Simulation summary

formula & system & functional & remark & change of the top interface's conduction-band barrier relative to the unmodified interface [eV] \\
\hline
orthorhombic (Pca2_1) Hf0.5Zr0.5O2(001) ferroelectric capacitor with Mo(110) electrodes at zero bias & film of 8 cation layers, cation-ordered alloy, lattice-matched bcc Mo, sharp interfaces and one domain, cubic fluorite as the P = 0 reference, first metal plane of the top electrode made of Ru, P up, toward the top interface & PBEsol on r²SCAN+rVV10 geometries & not checked against measurements; an electrode reconstructed & 1.03 \\